{"compound": "Sc4IrAu", "space_group": "P4/mmm", "method": "PBEsol+SOC", "remark": "doubtful: a missing or small moment may come from starting with too little spin, or none", "largest atomic spin magnetic moment [μB]": 0.000}